Simulation summary

Compound; Symmetry; System; Theory; Remark; Local magnetic moment on the Li atom in charge state -2, within its PAW sphere [μB]
Si2CN4; Aea2; Li_C center; r2SCAN; "a lower state may be missing; this charge state isn't settled"; 0.00